First-principles data

Within DFT-LDA, a neutral Tl-on-Si antisite in Tl2MnSiSe4 (I-42m) (32-atom cell) (remark: not the ground state) is found to have a net spin moment of the cell of 19 μB and a largest spin moment on one atom of 4.535 μB.

A neutral Te vacancy (site 2 of 2) in Pb5HgTe6 (C2/m) (36-atom cell, from the pure elements) was studied in mBEEF (remark: doubtful: it includes the strain energy of another functional's geometry), where its formation energy equals 1.0 eV.

Within DFT (PBEsol), ordered Mg$_{0.5}$Cd$_{0.5}$S$_{0.75}$Te$_{0.25}$ (P3m1, trigonal) (remark: without LO-TO splitting) is found to have a highest zone-center phonon frequency of 342 cm⁻¹.

Within r²SCAN+rVV10, the In$_\text{Ga}$ defect (site 3 of 5) in Ga$_{7}$BAs$_{4}$Sb$_{4}$ (Amm2, orthorhombic) (1 out of 14) (remark: doubtful: it includes the strain energy of another functional's geometry) is found to have a substitution energy of 0.3 eV.

The Co$_\text{Nb}^{0}$ defect in double perovskite Sr$_{2}$CoNbO$_{6}$ (Fm$\bar{3}$m, cubic) (40-site supercell) was studied in OFR2, where its net spin moment of the cell equals 6.004 μB and its largest spin moment on one atom equals 2.688 μB.

Within DFT (PBEsol), Zr2In (P63/mmc) is found to have an elastic constant C33 of 210.0 GPa, an elastic constant C44 of 47.32 GPa, a Poisson's ratio (Hill average) of 0.296, a longitudinal speed of sound in a polycrystal of 4.811 km/s, a transverse speed of sound in a polycrystal of 2.590 km/s and an elastic Debye temperature of 309.0 K.

Within PET-OMAD-S (machine-learned potential), NbMoN (P4/nmm) is found to have a formation energy of -0.9 eV per atom.

Within HISS, the Va$_\text{N}^{0}$ defect (next to 4 Sc and 2 Ti) in Sc$_{3}$TiN$_{4}$ (Cmmm, orthorhombic) (32-site supercell) is found to have a density of states within about 0.4 eV of the Fermi level of 0.184 states/eV per atom.

HgAl$_{2}$Se$_{2}$ (C2/m, monoclinic) was studied in r2SCAN meta-GGA, where its volume equals 28 Å³ per atom.

The Va$_\text{Pd}^{0}$ defect (next to 11 Pd and 1 Si) in Pd$_{5}$Si (Cmcm, orthorhombic) (silicon-rich, 36 atoms/cell) was studied in PET-OMat-S (machine-learned potential), where its formation energy equals 0.4 eV.

Within HSE06 hybrid DFT, Cu2ZnSnS4 (I-42m) is found to have a calculated widest gap near the Fermi level of 1.221 eV and a calculated gap between filled and empty levels of 1.221 eV.

Within optB86b-vdW, PbCd$_{3}$SeS$_{3}$ (Cm, monoclinic) is found to have a calculated band gap of 1.2 eV.

The Va$_\text{Hf}^{0}$ defect in HfRh$_{2}$Ga (I4/mmm, tetragonal) (32-atom host supercell, chemical potentials taken from the elemental phases) was studied in DFT-LDA (remark: doubtful: it includes the strain energy of another functional's geometry), where its formation energy equals 4.2 eV.

A neutral S-on-Li antisite (site 2 of 2) in LiMoS2 (P-1) (32-atom cell, from the pure elements) was studied in HSE06 hybrid DFT (remark: doubtful: it includes the strain energy of another functional's geometry), where its formation energy equals 3.7 eV.

Ta$_{5}$WRu$_{4}$ (P4/mmm, tetragonal) was studied in PET-OMAD-S (machine-learned potential) (remark: doubtful: the cell is unstable against strain in DFT), where its elastic constant C44 equals 90.84 GPa and its Poisson's ratio (Hill average) equals 0.378.

The (010) face of ordered Mg$_{0.5}$Zn$_{1.5}$Rh (P2$_{1}$/m, monoclinic) (film thickness 4.0 Å) was studied in DFT (PBEsol) (remark: doubtful), where its density of states within about 0.2 eV of the Fermi level equals 0.478 states/eV per atom.

Within HISS, the P$_\text{S}$ defect (site 2 of 4) in ordered HfSSe$_{0.5}$Te$_{0.5}$ (P1, triclinic) (1 out of 8) is found to have a density of states within about 0.4 eV of the Fermi level of 0.169 states/eV per atom.

The Mn$_\text{Li}^{0}$ defect (site 2 of 2) in Li$_{2}$AgMnCl$_{6}$ (P1, triclinic) (30-site supercell) was studied in HSE06 hybrid DFT, where its calculated widest gap near the Fermi level equals 2.745 eV, its calculated gap between filled and empty levels equals 0.484 eV, its net spin moment of the cell equals 18 μB and its largest spin moment on one atom equals 4.571 μB.

The (11-20) surface of GaAl3As2Sb2 (P3m1) (10.4 Å film) was studied in DFT-LDA, where its ionization potential equals 5.1 eV.

Within rigid-ion Morse (force field), the (010) face of ordered Sr$_{0.2}$Ca$_{0.8}$O (C2/m, monoclinic) (film thickness 5.1 Å) is found to have a surface energy of 1.4 J/m².

Nb4InC2Bi (P-6m2) was studied in MACE-MPA-0 (machine-learned potential), where its elastic constant C44 equals 56.36 GPa, its Poisson's ratio (Hill average) equals 0.317, its longitudinal speed of sound in a polycrystal equals 5.052 km/s, its transverse speed of sound in a polycrystal equals 2.614 km/s and its elastic Debye temperature equals 343.0 K.

TiAg$_{2}$ (P6/mmm, hexagonal) was studied in PET-OMAD-S (machine-learned potential), where its bulk modulus equals 119 GPa.

Within r2SCAN meta-GGA, Hf$_{2}$Ni$_{2}$AlAs (I$\bar{4}$2d, tetragonal) is found to have a formation energy of -0.8 eV per atom.

A neutral vanadium-on-Mo antisite defect in V$_{3}$Mo$_{2}$ (R$\bar{3}$m, rhombohedral) (molybdenum-rich, 35 atoms/cell) was studied in HSE06 hybrid DFT (remark: doubtful: it includes the strain energy of another functional's geometry), where its formation energy equals 0.6 eV.